{"formula": "Ti4Ta2CoNi", "sg": "P4/mmm", "xc": "mBEEF", "remark": "doubtful: it includes the strain energy of another functional's geometry", "energy relative to the composition-weighted average of Ti2TaNi and Ti2TaCo in their P4/mmm forms [meV atom⁻¹]": 0.329}